Computed values

* RbSi2O4(OH) (space group C2/m): r²SCAN magnetic moment 0.00 μB per atom
* MnSb2F12 (space group P-1), start: HSE06: G₀W₀@HSE06 QP energy gap E_g from HSE06-based G0W0 7.07 eV, minimum spin-conserving direct band gap (HSE06+G0W0) 7.07 eV, CBM spin splitting ΔE_CBM (G₀W₀/HSE06) 0.21 eV, splitting between majority- and minority-spin valence band edges in HSE06-based G0W0 2.76 eV
* ZrNb3C4 (space group R-3m), compare: mixture: PBEsol against the same mixture relaxed again PBEsol decomposition energy ΔE_decomp (compound minus competing-phase mixture) 13 meV per atom
* Cd2MnTe3 (space group I-4m2), plane: (1 0 3), along: 0 1 0: r²SCAN τ_ideal 2.1 GPa, shear strain at peak stress 35 %
* KAlTe2 (space group I4/mcm): r²SCAN+rVV10 volume 31.7 Å3/atom
* Ta5GaB2 (space group I4/mcm): r²SCAN calculated electronic band gap 0.00 eV
* Sc2FeRu2Rh3B2 (space group Pbam): r²SCAN magnetic moment 0.00 μB per atom [experimental value: Sc2FeRu2Rh3B2 (phase not stated): saturation moment per atom = 0.3 μB (4 K, at 2 T)]
* MgTe (space group Fm-3m): r²SCAN+rVV10 magnetic moment 0.00 μB per atom
* Li3FeSi2O7 (space group P21): HSE calculated smallest direct gap 3.57 eV
* Ba2MnO4 (space group I4/mmm), double counting: following, kelvin: 600: r²SCAN+DMFT at 600 K, paramagnetic DMFT long-time local moment along one axis in the paramagnetic state, maximum over sites 2.93 μ_B, largest instantaneous local magnetic moment along one axis from DMFT 3.13 μ_B
* Pd2Ag5Au2(-211) surface (space group P-1): r²SCAN surface energy 1.03 J/m2
* Rb2Ba2O3 (space group R-3m): r²SCAN volume 24.6 Å3/atom
* CsLiCd3O4 (space group Cm): the RPA on the volume (on r²SCAN's orbitals) V_RPA 15.94 Å3/atom
* FeTh2N3 (space group Immm): r²SCAN density ρ 10.58 g/cm3, energy above the convex hull of competing phases 18 meV per atom, cohesion energy 6.59 eV/atom, D(E_F) 0.20 per eV per atom
* PdAl2 (space group Fm-3m), type: rutile: a second structure type volume change on transformation to the rutile structure 12.9 %, change in DFT band gap on going to the rutile structure 0.00 eV
* MgHgSi2P4 (space group I-4): HSE calculated electronic band gap 2.20 eV